Calculated properties

Q: What does Meep, on r2SCAN+rVV10 with the gap of HSE06 give for LiGe₃N₄ (space group #29)?
A: The wire-grid extinction ratio (ER) at λ = 193 nm is 32.6 dB and the TM transmittance of the wire-grid polarizer at 193 nm is 20 %.

Q: What does r²SCAN give for MgHf₂N₃ (space group #65)?
A: The transparency bandwidth above the lowest plasmon energy is 0.87 eV, the photon-energy span of the hyperbolic band is 0.24 eV, the chroma C* is 37, the CIE 1976 lightness (L*) is 57, the a* value is 23 and the b* is 29.